PET-OMat-S (machine-learned potential) predicts that the (11-20) surface of MnHgSe2 (space group R-3m) (6.7 Å film) has a surface formation energy of 0.38 J/m².
HISS gives the (110) Co3Al surface (space group Fm-3m, No. 225) (4.0-Å-thick slab) (remark: doubtful: it includes the strain energy of another functional's geometry) a surface formation energy of 1.79 J/m².
HSE06 hybrid DFT predicts that the (110) surface of TaCoCuAl (space group P4mm) (9.9 Å film) (remark: doubtful: it includes the strain energy of another functional's geometry) has a surface formation energy of 2.03 J/m².
PET-MAD-S 1.6 (machine-learned potential) predicts that the (001) surface of Sn3AsTe2 (space group C2/m) (6.6 Å film) has a surface formation energy of 0.33 J/m².
r2SCAN meta-GGA gives the (11-20) KLiRhF6 surface (space group P312, No. 149) (10.5-Å-thick slab) a surface formation energy of 0.85 J/m².
HSE06 hybrid DFT predicts that the (10-10) surface of WB4 (space group P63/mmc) (5.1 Å film) (remark: doubtful: it includes the strain energy of another functional's geometry) has a surface formation energy of 3.01 J/m².
HSE06 hybrid DFT predicts that the (110) LaHfRh2 surface (space group P4/mmm, No. 123) (4.6-Å-thick slab) (remark: doubtful: it includes the strain energy of another functional's geometry) has a surface formation energy of 1.05 J/m².
GGA-PBEsol gives the (100) Pd2CuIn surface (space group I4/mmm, No. 139) (6.1-Å-thick slab) a surface formation energy of 1.51 J/m².
TM gives the (010) HfNiP surface (space group Pnma, No. 62) (5.5-Å-thick slab) (remark: doubtful: it includes the strain energy of another functional's geometry) a surface formation energy of 2.53 J/m².
HSE06 hybrid DFT gives the (010) Mg2TaN3 surface (space group C2/m, No. 12) (4.6-Å-thick slab) (remark: doubtful: it includes the strain energy of another functional's geometry) a surface formation energy of 3.77 J/m².
r2SCAN+SOC gives the (110) Hf5C4N surface (space group I4/m, No. 87) (10.3-Å-thick slab) (remark: doubtful: it includes the strain energy of another functional's geometry) a surface formation energy of 2.95 J/m².
DFT-LDA gives the (010) surface of Ba2In (space group Pnma) (5.8 Å film) (remark: doubtful: it includes the strain energy of another functional's geometry) a surface formation energy of 0.38 J/m².
r2SCAN+rVV10 gives the (110) WAlO4 surface (space group C2/m, No. 12) (14.5-Å-thick slab) a surface formation energy of 1.87 J/m².
HISS predicts that the (101) Nb4GaSb2 surface (space group I4/mcm, No. 140) (4.5-Å-thick slab) (remark: doubtful: it includes the strain energy of another functional's geometry) has a surface formation energy of 1.68 J/m².
r2SCAN meta-GGA predicts that the (101) surface of Mg3Au2In (space group P4/mmm) (9.5 Å film) has a surface formation energy of 0.93 J/m².
HSE06 hybrid DFT gives the (110) Pd5Ge surface (space group C2/m, No. 12) (13.3-Å-thick slab) (remark: doubtful: it includes the strain energy of another functional's geometry) a surface formation energy of 1.31 J/m².